We ran RPBE on P replacing Ru at the coincidence interface between RuAl(110) and Ti(0001) (1 solute per 1.26 nm², 10:18 surface unit cell match, twist angle 5.3°, Ti strain -2.2% and -4.2%) (remark: the same calculation in r2SCAN missed its lab check; an idealized interface, with no sites tried inside the Ti; the conductor would break within itself first) and found that its Rice-Wang change in work of separation per solute atom, solute on the RuAl fracture surface (negative if embrittling) is -1.44 eV. When Ta at the coincidence interface of Ru(0001) with two sheets of graphene (one solute atom per 0.82 nm², matched at 13:16 surface cells, rotated by 13.9°, graphene strained by -1% and -1%) is calculated with rev-vdW-DF2 (remark: the same calculation in r2SCAN missed its lab check; an idealized interface, with no sites tried inside the graphene), the W$_{sep}$(with solute) − W$_{sep}$(clean) per solute atom (Rice-Wang, solute on the graphene fracture surface) is 7.85 eV. We ran RPBE on Ni-for-Co substitution at the Σ5 (310)[001] STGB of fluorite CoSi$_{2}$ (one solute per 0.89 nm² of boundary area) (remark: not checked against measurements; the host has moments that may be an artifact; the fracture surfaces are metastable) and found that its Rice-Wang strengthening energy per solute atom (positive = strengthening, negative = embrittling), solute in its most stable site on either fracture surface is -0.24 eV. We ran r2SCAN on Pd at the Ir Σ11 (113) symmetric tilt GB with [1$\bar{1}$0] tilt axis (fcc) (one solute per 0.86 nm² of boundary area) (remark: only its sign was checked against measurements) and found that its Rice-Wang change in work of separation per solute atom, solute left in its as-cleaved position (negative if embrittling) is -0.72 eV and its change in the Griffith work of interfacial separation due to the solute (solute left at the site where cleavage finds it) is -0.13 J/m^2.